At the transition-state theory on r²SCAN+rVV10 level, acetone adsorbed on amorphous HfO2 with 6.7 OH per nm² (1.19 nm² cell) (remark: not checked against measurements; one patch of a glass that a learned potential made) shows a molecular desorption activation energy from the local Arrhenius slope at 250 °C of 0.95 eV, a log₁₀ of the Arrhenius prefactor for desorption of the intact molecule, in s⁻¹, at 250 °C of 17.2, a log10 k_des (k_des in s⁻¹) for desorption of the intact molecule at 150 °C of 5.8, a log10 k_des (k_des in s⁻¹) for desorption of the intact molecule at 250 °C of 8.0, a log10 k_des (k_des in s⁻¹) for desorption of the intact molecule at 350 °C of 9.5 and a log10 k_des (k_des in s⁻¹) for desorption of the intact molecule at 450 °C of 10.5.